We ran r²SCAN+rVV10 on a free-standing (-111) film of 5 cation layers cut from monoclinic (P21/c) Hf0.5Zr0.5O2 (Hf and Zr in alternate planes, with 1 NH3 taken up on each face per 44 Å² cell) (remark: not checked against measurements) and found that its mean bond length in cation plane 1 from each surface, averaged over both sides is 2.132 Å, its mean bond length in cation plane 2 from each surface, averaged over both sides is 2.135 Å and its mean bond length in cation plane 3 from each surface, averaged over both sides is 2.135 Å. We ran ωB97M-V//PBE0-D3(BJ) on the gas-phase reaction ZnH(OEt) → ZnH2 + MeCHO (remark: not checked against measurements) and found that its single-step enthalpy barrier at 298 K is 138.7 kJ/mol, its activation Gibbs energy ΔG‡ at 298 K and 1 bar for a single step is 141 kJ/mol, its activation Gibbs energy ΔG‡ at 500 K and 1 bar for a single step is 141 kJ/mol and its activation Gibbs energy ΔG‡ at 700 K and 1 bar for a single step is 141 kJ/mol. When the Σ19 (532)[-111] symmetric tilt grain boundary in diamond-cubic Ge is calculated with DFT (PBEsol) (remark: not checked against measurements; a lower structure may exist; may depend on the cell's size), the grain-boundary energy, γ_GB is 0.629 J/m2. When a Ga atom (bonded to 4 O; 3.45 Å from the defect) at interstitial H (charge -1; as a hydroxyl; nearest metals Zn at 2.4 Å, Ga at 2.4 Å, Zn at 2.7 Å, In at 3.1 Å and In at 3.3 Å) in amorphous-phase InGaZnO4 is calculated with r2SCAN meta-GGA (remark: not checked against measurements; a learned potential made the glass; metals trap two of the electrons, and in HSE06 such forms are almost never as stable as charge +1; includes a lasting rearrangement of the glass; without the cell's charged background, about 0.2 eV higher per unit of positive charge; with the core hole its sign may differ), the initial-state ΔBE(Ga 1s) vs. the Ga mean in the defect-free film is -0.10 eV and the initial-state contribution to the Ga 1s binding energy shift, referenced to the same atom with no defect present is -0.24 eV. When the reaction SiH4(g) + Cl* → SiH3* + HCl(g) (exchange with a surface group; the two bonds swap partners) at a surface Si atom on chlorine-terminated Si(001)-2×1 surface (surface supercell of 2.36 nm²) is calculated with RPBE//r²SCAN+rVV10 (remark: not checked against measurements; other bonds change too), the overall reaction energy, from separated reactants to separated products is 0.68 eV and the reaction energy from separated reactants to adsorbed products, before desorption is 1.57 eV. We ran transition-state theory on HSE06-D3(BJ)//r²SCAN+rVV10 on the reaction O-H* + Hf(OtBu)4 → O-Hf(OtBu)3* + tBuOH (Hf(OtBu)4 = tetrakis(tert-butoxo)hafnium) at a full inhibitor layer of butanethiol (bound by BuSH + OH* → C4H9S* + H2O; 3.3 per nm²), less one molecule per cell, on amorphous HfO2 with 6.7 OH per nm² (1.19 nm² cell, gas at 10 Pa) (remark: not checked against measurements; an unconfirmed saddle; crowded by its periodic images; one patch of a glass that a learned potential made; with estimated vibrations) and found that its Arrhenius activation energy E_a with the adsorbed state as initial state, T = 250 °C is 0.32 eV and its log10[k(250 °C)/s⁻¹] for the adsorbed precursor state reacting is 7.3. When an O atom (bonded to 2 Si at 1.60 to 1.62 Å with an angle of 149°; 4.3 Å from the defect's centre; 4.2 Å into the amorphous SiO2 from the interface) at interstitial H (charge -1; 5.3 Å into the amorphous SiO2 from the interface) in a stack of SiO2 on Si(001) under 1.5% biaxial tension is calculated with r²SCAN ΔSCF on HSE06 geometries (remark: atoms' shifts narrowly missed their lab check; one small model of the interface), the XPS binding-energy shift of O 1s from the same atom's defect-free value is -0.53 eV. We ran harmonic transition-state theory on rev-vdW-DF2 on the reaction OH* → H* + O* on Si-terminated tetragonal MoSi2(112) precovered with 14.5 O per nm² (A = 1.24 nm²) (remark: this method missed its lab check on clean surfaces' barriers; the surface itself rearranges; the layer has a lower arrangement that the search missed; counts from the reactant's rearranged layer; the top may be too high, as its layer is in a higher form than the reactant's; may include a further rebuilding of the surface) and found that its log10 of the backward rate constant in site⁻¹ s⁻¹ at 300 °C and unit coverages is 0.5.